compound & space group & system & functional & result \\
\hline
Sc₃SbTe₃ & Pm3̄m, #221 & temperature: 300 & r2SCAN+rVV10 & share of the heat-carrying phonons' scattering that is by four-phonon collisions at 300 K by the Boltzmann equation in r2SCAN 11.4 %; free path beyond which half of the heat is carried at 300 K by the Boltzmann equation in r2SCAN 20.0 nm \\
GdScGe & I4/mmm, #139 & - & r2SCAN & volume 23.6 Å³ per atom \\
Zn2SnO4 & R-3 & - & r2SCAN & volume 12.9 Å³ per atom \\
BaLaCuS₃ & Pnma, #62 & (101)-oriented surface & r2SCAN & ionization potential 4.28 eV \\